Calculated properties

transition-state theory with Eckart tunneling on ωB97M-V//ωB97X-D3(BJ) gives the gas-phase protolysis TaCl4I + HI → TaCl3I2 + HCl (remark: this method missed its lab check on rates) a log10 rate constant (cm3 molecule-1 s-1, 100 °C, high-P limit) of -18.9, a log10 rate constant (cm3 molecule-1 s-1, 200 °C, high-P limit) of -17.8, a log10 rate constant (cm3 molecule-1 s-1, 300 °C, high-P limit) of -17.0 and a log10 rate constant (cm3 molecule-1 s-1, 400 °C, high-P limit) of -16.5.
PBEsol gives the band of the N-H stretch of hydrogen-bonded NH bonded to two Si (one mode per cell) at the reacting site before the step O-H* + SiMe3(NMe2) → O-SiMe3* + HNMe2 on β-Si3N4(0001) with OH and NH coverages of 6.0 and 6.0 nm⁻² (1.5 nm² supercell) (remark: not checked against measurements; rough, from few k-points) an IR intensity per cell summed over both in-plane directions of 480 km/mol.
HSE06 on r2SCAN geometries gives AlP:Se (F-43m, N_Se = 3.8×10²⁰ cm⁻³, 1.56% of P sites) (periodically repeated neutral dopants, lattice constants fixed at the undoped r2SCAN values, no SOC) (remark: this method missed its lab check) a Fermi energy measured from the top of the valence band of 2.496 eV, a m*_opt (electrons) of 0.369 m0 and an unscreened plasma frequency of 1.19 eV.
HSE06 on r2SCAN geometries predicts that an H atom (of a hydroxyl; nearest O at 0.966 and 2.41 Å; its O has Ga at 1.98 Å (which has 5 O), In at 2.29 Å (6 O)) at interstitial H (charge -1; as a hydroxyl; nearest metals Ga at 2.4 Å, Ga at 2.4 Å, Ga at 2.5 Å, In at 2.6 Å and Ga at 2.8 Å) in amorphous In-Ga-Zn oxide (In:Ga:Zn = 1:4:1) (remark: such values missed their lab check, which had only other elements; a learned potential made the glass; metals trap two of the electrons, and in HSE06 such forms are almost never as stable as charge +1; includes a lasting rearrangement of the glass) has a ²H quadrupolar coupling constant (C_Q) of 0.305 MHz and an EFG asymmetry parameter η of 0.05.
r2SCAN molecular dynamics predicts that the recoil ejection of Al from the surface of fluorinated α-Al2O3(0001), with 5.1 terminal F and 5.1 bridging F per nm² (kick along the outward normal to the Al atom, which has 5 Al-O and 1 Al-F bonds to the surface and lies 3.24 Å below the highest atom, 1.37 nm² cell at 0 K, one trajectory after a recoil of 24.94 eV) has an E⊥(Al) at t = 4.1 fs of 22.55 eV, an E⊥(Al) at t = 8.49 fs of 19.63 eV, an E⊥(Al) at t = 12.35 fs of 18.12 eV, an E⊥(Al) at t = 17.22 fs of 15.64 eV, an E⊥(Al) at t = 21.62 fs of 13.07 eV and an E⊥(Al) at t = 27.46 fs of 10.56 eV.
PBEsol gives the band of the symmetric stretch of H bonded to B and Mo (mixed with the antisymmetric stretch of H bonded to B and Mo; the 2nd highest in wavenumber of 3 such; one mode per cell) at the reacting site after the step BH3 → BH2* + H* on bare Mo(110) (1.1 nm² cell) (remark: such values missed their lab check in r2SCAN+rVV10; the product may have lower forms) a harmonic vibrational wavenumber ν̃ of 2133 1/cm.
rev-vdW-DF2 gives an ordered monolayer of the carboxylic acid C5H10O2 (R-COOH → RCOO* + ½ H2, R = butyl) on bare WC(0001), ending in W (3.9 molecules/nm², 2 per cell) (remark: this kind of calculation missed its lab check; a carboxylate has bent over, and binds through its carbon too) a SAM thickness (uncoated surface's top atom to molecules' top atom, H atoms excluded) of 5.5 Å.
ωB97X-D3(BJ) gives the reactant complex of the gas-phase ligand exchange TaH2(CH3O)3 + AlH3 → TaH3(CH3O)2 + AlH2(CH3O) (singlet) a tantalum–oxygen distance for the bond that the reaction cleaves of 1.90 Å, a Ta-O Mayer bond order (bond broken by the reaction) of 1.12, an aluminum–hydrogen distance for the bond that the reaction cleaves of 1.70 Å, an Al-H Mayer bond order (bond broken by the reaction) of 0.49, a Ta–H separation for the bond created by the reaction of 1.95 Å and a Ta-H Mayer bond order (bond formed by the reaction) of 0.44.
binary-encounter-Bethe (BEB) theory on G0W0 levels//ωB97X-D3(BJ) gives gaseous HNiPr2 (name: diisopropylamine) (remark: not checked against measurements) an electron energy at the peak of the ionisation cross section of 74 eV.
transition-state theory with Eckart tunneling on PBE0-D3(BJ)//ωB97X-D3(BJ) (ωB97X-V for some structures) gives the gas-phase reaction MoO2(acac)2 + cyclo[NHSiH2NHSiH2] → MoO2(NHSiH2NHSiH2OC(CH3)(CHC(O)(CH3)))(acac) (second reactant: a molecular model of a silazane ring of two Si; surface modeled: silicon nitride; acac: acetylacetonate) (remark: not checked against measurements; another of the model's groups binds in the highest saddle, which may lie too low; a structure keeps a stray imaginary mode; part of the path wasn't followed, so the barrier may be higher) a log10 rate constant (cm3 molecule-1 s-1, 100 °C, high-P limit) of -18.9, a log10 rate constant (cm3 molecule-1 s-1, 200 °C, high-P limit) of -18.4, a log10 rate constant (cm3 molecule-1 s-1, 300 °C, high-P limit) of -18.0 and a log10 rate constant (cm3 molecule-1 s-1, 400 °C, high-P limit) of -17.8.
rev-vdW-DF2//r2SCAN+rVV10 gives the reaction I(g) → I(surface) on I adsorbed on clean Au(100), coverage 8.9 nm⁻² (surface unit cell of 1.34 nm²) (remark: r2SCAN+rVV10 missed its lab check; a rebuilt layer, which a real surface needn't reach) an avg. reaction energy, zero to current coverage of -1.96 eV.
rev-vdW-DF2 predicts that Al(CH3CH(CH2)CH3)2 adsorbed on Al-terminated D023-ZrAl3(110) (remark: some starts fell apart, so it may be short-lived) has a net QTAIM charge on the adsorbate of -0.49 e, a ΔΦ upon adsorption (1 adsorbate per 1.47 nm²) of -0.24 eV and a highest harmonic wavenumber of the adsorbate of 3000 1/cm.
r2SCAN ΔSCF on r2SCAN+rVV10 geometries gives a surface Zn atom (bonded to 3 O, and to F of the adsorbate; 2.6 Å below the adsorbate-free surface's top heavy atom) beside reacted HF (split into F (on Zn) and H (on O)) on fluorinated wurtzite ZnO(10-10) with 11.9 F per nm² (surface concentration Γ = 0.75 nm⁻²) (remark: its lab check passed, but had no case like this; the surface is metastable, as it has a lower form; other products may be lower) a Zn 2p3/2 binding energy shift relative to the substrate peak of 0.09 eV, an initial-state contribution to the Zn 2p3/2 core-level shift relative to the substrate peak of -0.19 eV and a final-state (screening) contribution to the Zn 2p3/2 binding energy shift from the substrate line of 0.28 eV.
LAK on r2SCAN geometries gives an O atom (bonded to 1 In, 1 Ga and 1 Zn at 1.79 to 2.10 Å) in amorphous oxide with a metal composition of In:Ga:Zn = 5:1:3 (no defects, quench #5) (remark: such values missed their lab check; a learned potential made the glass) a ¹⁷O quadrupolar coupling constant C_Q of 4.11 MHz.
DD-PBE0 on HSE06 geometries predicts that the Al_In–Mo_In complex in bixbyite In2O3 (Ia-3) (charge +1, spin 1, on the In site with 6 O at a mean 2.18 Å and the In site with 6 O at a mean 2.19 Å, about C1 symmetry, nucleus: In with 6 O at 2.13 to 2.28 Å, 3.31 Å from the atom with the most spin) has an e²Qq/h of ¹¹⁵In of -132 MHz and a spin density integrated over the atom's Voronoi cell of 0.007 electrons.
PBEsol on r2SCAN geometries gives copper diffusion by exchange with a vacancy in Pd2Si (P-62m) (occupying the Pd lattice site, associated with a missing Pd atom) (remark: not checked against measurements) an impurity–vacancy binding energy (positive if attractive) of 0.06 eV.